{"formula": "a-InGaZnO4 at a low density of 5.24 g/cm³", "case": "O atom (bonded to 3 In and 1 Ga at 1.83 to 2.35 Å), sample 7, generated by quenching, no defect introduced", "xc": "r2SCAN", "remark": "such values missed their lab check; a learned potential made the glass", "¹⁷O quadrupolar coupling constant C_Q [MHz]": -2.82, "quadrupolar asymmetry": 0.69}
{"formula": "single gas-phase pair of neutral Mn and Au atoms", "case": "lowest state found, head-on (180° c.m. scattering), c.m. energies", "xc": "scalar-relativistic r2SCAN", "remark": "not checked against measurements", "minimum internuclear distance at a collision energy of 1 eV [Å]": 1.849, "minimum internuclear distance at a collision energy of 3 eV [Å]": 1.764, "minimum internuclear distance at a collision energy of 10 eV [Å]": 1.596, "minimum internuclear distance at a collision energy of 30 eV [Å]": 1.371, "minimum internuclear distance at a collision energy of 100 eV [Å]": 1.097, "minimum internuclear distance at a collision energy of 300 eV [Å]": 0.868}
{"formula": "hydrogenated amorphous silicon (a-Si:H) containing 10% hydrogen (H12Si108 supercell)", "case": "reaction Si-H + H2 → Si-H + H2 of one molecule with one Si-H bond, attack on Si at one representative 1.5 Å bond, its nearest-neighbour distances being 1.50 Å to H and 2.38, 2.39 and 2.41 Å to Si, with the outgoing H attached to 1 Si", "xc": "r2SCAN+rVV10", "remark": "a learned potential made the glass; some cells of the glass have a lower form; an exchange, so it measures only a rearrangement of the glass", "change in zero-point energy on reaction, from the free gas and the empty glass to the reacted glass and the free by-product [eV]": 0.00}
{"formula": "an isolated pair of neutral Ga and W atoms", "case": "lowest electronic state found, head-on collision, by centre-of-mass energy", "xc": "scalar-relativistic CCSD(T)", "remark": "not checked against measurements; lacks spin-orbit coupling, which matters here; less sure, as one determinant describes the pair poorly", "minimum internuclear distance at a collision energy of 10 eV [Å]": 1.628}
{"formula": "As_Ni in NiSi(111) (Ni/Si-terminated, site depth 1.7 Å)", "case": "indices refer to a cell with b < a < c", "xc": "r2SCAN+rVV10 on rescaled rev-vdW-DF2 geometries", "remark": "the same calculation in rev-vdW-DF2 missed its lab check on pure metals; metastable, as the impurity lies over 1 eV lower away from the site", "As_Ni defect formation energy with chemical potentials from gas-phase AsH3 minus 3/2 H2 for As and the ferromagnetic elemental solid for Ni [eV]": 2.09}
{"formula": "α-cristobalite SiO2(101) surface with 4.9 single silanol groups per nm²", "case": "S atom (in C12H15HfS; bonded to H and Hf; accepting 2 H bonds from O) of the adsorbed product of the step O-Hf(MeCp)2(OMe)* + H2S → O-Hf(MeCp)2(SH)* + MeOH (earlier: Hf(MeCp)2Me(OMe) binds at O-H and loses Me as CH4), surface coverage 0.61 nm⁻²", "xc": "r2SCAN ΔSCF on r2SCAN+rVV10 geometries", "remark": "not checked against measurements; the product may have lower forms", "E_B(S 2p3/2) − E_B(S 2p3/2 of S bonded to 2 H in gas-phase H2S) [eV]": -2.33, "S 2p3/2 binding-energy shift excluding final-state relaxation, relative to S coordinated to 2 H in gaseous H2S [eV]": -0.25, "S 2p3/2 BE shift due to final-state effects, referenced to S with 2 bonded H neighbors in H2S vapor [eV]": -2.08}
{"formula": "single gas-phase pair of neutral Na and Cs atoms", "case": "pair energy minus the sum of the isolated-atom energies, lowest state found", "xc": "scalar-relativistic PBE0", "remark": "not checked against measurements", "V(r = 0.6 Å) [eV]": 682.8, "V(r = 0.7 Å) [eV]": 423.4, "V(r = 0.8 Å) [eV]": 262.7, "V(r = 0.9 Å) [eV]": 166.3, "V(r = 1 Å) [eV]": 109.2, "V(r = 1.1 Å) [eV]": 74.67}
{"formula": "amorphous oxide with a metal composition of In:Ga:Zn = 4:1:1", "case": "O atom (neighbours Ga at 1.92 Å (which has 4 O), Ga at 1.96 Å (5 O), Zn at 1.99 Å (4 O), In at 2.27 Å (6 O)), sample 4, generated by quenching, no defect introduced", "xc": "LAK ΔSCF on r2SCAN geometries", "remark": "not checked against measurements; a learned potential made the glass", "O 1s core-level binding energy shift relative to the O average in the defect-free film [eV]": 0.67}
{"formula": "gaseous Rh(CO)3(NO)", "case": "name: tricarbonyl(nitrosyl)rhodium", "xc": "B2GP-PLYP-D3(BJ)//ωB97X-D3(BJ)", "remark": "not checked against measurements; spin-contaminated", "vertical detachment energy of the anion [eV]": 2.54}
{"formula": "acetic acid adsorbed on Co(0001), with a full layer of H in fcc hollows", "case": "molecular adsorption, coverage 1.19 nm⁻²", "xc": "r2SCAN+rVV10", "remark": "not checked against measurements", "electronic adsorption energy ΔE_ads, exothermic negative [eV]": -0.36}
{"formula": "bare Ge(100) slab with p(2×2) dimer buckling", "case": "surface Ge atom (bonded to 3 Ge, and to F of the adsorbate; 0.4 Å below the adsorbate-free surface's top heavy atom) beside reacted XeF2 (split into Xe (with no bond to the surface) and 2 × F (on Ge)), surface coverage 0.78 nm⁻²", "xc": "r2SCAN+rVV10", "remark": "other products may be lower", "Ge-Ge bond length (min) [Å]": 2.47, "d_max(Ge–Ge) [Å]": 2.58, "germanium–fluorine bond distance to the adsorbate [Å]": 1.77}
{"formula": "Ag at the Σ5 (310)[001] symmetric tilt grain boundary in fcc Rh", "case": "substituting for Rh, 1.09 solute atoms per nm²", "xc": "PBEsol + Landauer transport", "remark": "the same calculation in r2SCAN missed its lab check on pure metals' clean boundaries; may not be converged", "solute contribution to the specific grain boundary resistance [fΩ m²]": -0.015, "specific resistance (resistance × area) [fΩ m²]": 0.528, "average electron reflection coefficient [%]": 55.4, "area-normalized Landauer conductance [×10¹⁵ S/m²]": 1.049}
{"formula": "diamond cubic Si", "case": "Si-Ge pair (Si_i–Ge_Si), charge -1, spin 1/2, about Cs symmetry, nucleus: Si with 4 Si at 2.36 to 2.37 Å, 2.94 Å from the atom with the most spin, mean of 2 alike", "xc": "HSE06", "remark": "probably depends on the cell's size; sensitive to the k-mesh", "spin density integrated over the atom's Voronoi cell [electrons]": 0.030, "local s-channel spin population (PAW-sphere projection) [electrons]": 0.010, "PAW-sphere p spin population of the atom [electrons]": 0.006, "d contribution to the site's PAW-sphere spin magnetisation [electrons]": 0.001}
{"formula": "elementary step *OH → *H + *O on Mo(111)", "xc": "harmonic transition-state theory on optB88-vdW//rev-vdW-DF2", "remark": "the same calculation in rev-vdW-DF2 missed its lab check on barriers", "log10 of the forward rate coefficient in s⁻¹ at 200 °C": 5.0, "log10 of the forward rate coefficient in s⁻¹ at 300 °C": 6.4, "log10 of the forward rate coefficient in s⁻¹ at 400 °C": 7.4, "log10 of the site-normalized backward rate constant in s⁻¹ at unit coverages, 300 °C": 0.4}
{"formula": "aqueous conversion of [MoO2(C3H2O4)(OH)(H2O)]⁻ (distorted octahedral, singlet, ligand bound by 2 carboxyl O) to [MoO3(C3H3O4)]⁻ (tetrahedral, singlet, ligand bound by 1 carboxyl O, protonated at carboxyl O)", "case": "balanced by liquid water; ligand, in any protonation state: malonate", "xc": "ωB97M-V/SMD//B3LYP-D4 with no outer waters", "remark": "not checked against measurements", "standard Gibbs free energy change at 25 °C [kJ/mol]": 6.2}
{"formula": "[Cu(C2H4N4)(OH)(H2O)3]⁺ dissolved in water", "case": "square pyramidal, doublet, ligand bound by 1 ring N, protonated at ring N; ligand, in any protonation state: 3-amino-1,2,4-triazole", "xc": "ωB97M-V/SMD//B3LYP-D4 with 12 explicit outer waters", "net intrinsic atomic orbital charge of the outer-sphere water molecules [e]": 0.11}
{"formula": "Cl segregant at the coincidence interface between Cu(111) and β-Si3N4(0001)", "case": "interfacial solute density of one atom per 0.50 nm², 9:1 surface cells in coincidence at 0°, Si3N4 side strained by -0.3% and -0.3%", "xc": "r2SCAN", "remark": "not checked against measurements; an idealized interface, with no sites tried inside the Si3N4; the conductor would break within itself first; the fracture surfaces are metastable; includes a transfer of charge that parted faces wouldn't have", "free-surface segregation energy of a solute from a substitutional site in bulk Cu to the Si3N4 fracture surface (negative if bound) [eV]": -3.53}
{"formula": "rhombohedral Pb2ZrTiO6 (lead zirconium titanium oxide)", "sg": "R3m", "case": "Mo dopant on a Ti site (Mo_Ti)", "xc": "DD-RSH-CAM", "remark": "less sure for a partly filled d or f shell", "(2+/+) double donor level above the valence band [eV]": 2.20, "(2+/+) double donor level below the conduction band [eV]": 2.19}
{"formula": "amorphous oxide of In and Ga in the atomic ratio 1:1", "case": "O atom (bonded to 1 In and 2 Ga; 3.51 Å from the defect) at an O vacancy holding one H (charge -1; as H on metal; the missing O was bonded to 1 In and 2 Ga; nearest metals In at 1.5 Å, Ga at 1.7 Å, Ga at 2.7 Å, Ga at 3.5 Å and In at 3.7 Å)", "xc": "HSE06 on r2SCAN geometries", "remark": "such values missed their lab check; a learned potential made the glass; metals trap two of the electrons, and in HSE06 such forms are almost never as stable as charge +1", "¹⁷O quadrupolar coupling constant C_Q [MHz]": 4.82}
{"formula": "the gas-phase dissociative ionization e⁻ + PCl2(OtBu) → PCl(OtBu)⁺ + Cl + 2 e⁻", "xc": "r2SCAN-D4//ωB97X-D3(BJ)", "remark": "not checked against measurements", "thermochemical onset at 0 K [eV]": 10.57}
{"formula": "an adlayer of atomic Si on Si-terminated C49-TiSi2(021) (axes a < c < b)", "case": "1.36 nm² cell", "xc": "rev-vdW-DF2", "φ (coverage 0.7 nm⁻²) [eV]": 4.96, "average Bader charge per adsorbate at a coverage of 0.7 nm⁻² [e]": 0.03, "φ (coverage 3.7 nm⁻²) [eV]": 5.04, "average Bader charge per adsorbate at a coverage of 3.7 nm⁻² [e]": 0.01, "φ (coverage 13.3 nm⁻²) [eV]": 4.96, "average Bader charge per adsorbate at a coverage of 13.3 nm⁻² [e]": -0.07}
{"formula": "NH-terminated TiN(111) (1 ML of NH on the sites of the next N layer)", "case": "Si atom (in C3H9Si; bonded to 3 C, and to N of the surface) of the adsorbed product of the step N-H* + SiMe3(NMe2) → N-SiMe3* + HNMe2, surface coverage 1.08 nm⁻²", "xc": "r2SCAN ΔSCF on r2SCAN+rVV10 geometries", "remark": "its lab check passed, but had no case like this; an idealized termination; the product may have lower forms; the hole is probably overscreened in this small cell", "Fermi-referenced Si 2p3/2 XPS binding energy calibrated to a single measured peak [eV]": 100.99}
{"formula": "reaction Si3H8* + Cl* → SiH3SiH2SiH2* + HCl* on Sc/Si-terminated ScSi(010) (axes c < a < b)", "xc": "harmonic transition-state theory on optB88-vdW//rev-vdW-DF2", "remark": "the same calculation in rev-vdW-DF2 missed its lab check on barriers; the program warned about an electronic state; freeing the products takes more than this barrier; only an estimate, as no saddle converged; a reactant or product has no intact minimum", "log10 of the forward rate constant in s⁻¹ at 200 °C, per site at unit coverages": -9.1, "log10 of the forward rate constant in s⁻¹ at 300 °C, per site at unit coverages": -4.9, "log10 of the forward rate constant in s⁻¹ at 400 °C, per site at unit coverages": -2.0}
{"formula": "elementary step C2H4* → CH2CH* + H* on Al3Sc(111) (Al/Sc termination, N precoverage 13.8 nm⁻²)", "case": "slab cell with a surface area of 1.16 nm²", "xc": "RPBE//rev-vdW-DF2", "remark": "the surface itself rearranges; the layer rearranges into a lower form than its reference; the layer has a lower arrangement that the search missed; the barrier may be too high, as the path starts above the reactants' lowest state; counts from the reactant's rearranged layer; the top may be too high, as its layer is in a higher form than the reactant's; the layer is metastable", "transition-state energy relative to the adsorbed reactant [eV]": 2.26}
{"formula": "CHCHCHCHC* dissociation to CHCHCHC* + CH* over the Ru/Si-terminated CsCl-type RuSi(110) slab", "xc": "RPBE//rev-vdW-DF2", "remark": "the surface itself rearranges", "transition-state energy relative to the adsorbed reactant [eV]": 1.35}
{"formula": "reaction Ru(cymene)(chd)* + O* → Ru(cymene)* + cyclo[CH(O)CH2CH2CHCHCH]* on Ru(0001)", "case": "chd: 1,3-cyclohexadiene, cymene: p-cymene", "xc": "harmonic transition-state theory on RPBE//rev-vdW-DF2", "remark": "the path may rise further; the barrier may be too low, as DFT didn't follow the whole path; only an estimate, as no saddle converged", "log10 of the forward rate constant in s⁻¹ at 200 °C, per site at unit coverages": -8.2, "log10 of the forward rate constant in s⁻¹ at 300 °C, per site at unit coverages": -4.2, "log10 of the forward rate constant in s⁻¹ at 400 °C, per site at unit coverages": -1.3, "log10 of the site-normalized backward rate constant in s⁻¹ at unit coverages, 300 °C": -18.9}
{"formula": "cubic CoSi2 (cobalt silicide)", "sg": "Fm-3m", "case": "Au dopant on a Si site (Au_Si), Δμ_i ≤ 0 and vacancy E_f ≥ 0 as the only bounds on the rich limits, no limits from other compounds", "xc": "PBEsol on r2SCAN geometries", "remark": "not checked against measurements", "dissolution energy of Au from bulk Au (Co-rich) [eV]": 1.43, "dissolution energy of Au from bulk Au (Si-rich) [eV]": 2.30}
{"formula": "the (30-34) twin boundary in WC-type WC", "xc": "RPBE", "remark": "not checked against measurements; a lower structure may exist", "work of separation, W_sep [J m⁻²]": 4.50}
{"formula": "tetragonal intermetallic TiAl", "sg": "P4/mmm", "case": "interstitial B diffusion, along the slowest direction, in the (001) plane", "xc": "r2SCAN+rVV10 + harmonic transition-state theory on rescaled r2SCAN geometries and vibrations", "remark": "not checked against measurements; run without spin, though r2SCAN would give the crystal moments", "log10 of the diffusion coefficient in m²/s at 100 °C": -35.7, "log10 of the diffusion coefficient in m²/s at 400 °C": -22.2, "log10 of the diffusion coefficient in m²/s at 800 °C": -15.9, "activation energy for diffusion from the Arrhenius slope at 400 °C [eV]": 2.25, "log₁₀ of the diffusivity prefactor in m²/s at 400 °C": -5.4}
{"formula": "cyclo[CH(O)CH2CHCHCHCH2CH2CH]* → cyclo[CH(O)CH2CHCHCHCHCH2CH]* + H* on Cu(111)", "xc": "rev-vdW-DF2", "remark": "not checked against measurements", "energy of reaction with all species adsorbed separately [eV]": 0.13}
{"formula": "reaction ReCl4⁺(g) → ReCl3⁺(g) + Cl(g)", "xc": "ωB97M-V//ωB97X-D3(BJ)", "remark": "not checked against measurements", "dissociation energy at 0 K [eV]": 3.15}
{"formula": "interstitial H near the interface of orthorhombic Hf0.5Zr0.5O2(100) on amorphous SiO2", "case": "1.4 Å into the amorphous SiO2 from interface 2, bonded to 1 O at charge +1, bonded to 1 Hf + 1 Zr at charge -1", "xc": "HSE06", "remark": "one site in one model", "total spin magnetization in charge state +1 [μ_B]": 0.00, "shortest bond distance from the H atom, to a neighbouring O, charge state +1 [Å]": 0.963, "partial charge of the hydrogen atom from intrinsic atomic orbitals, charge state +1 [e]": 0.42}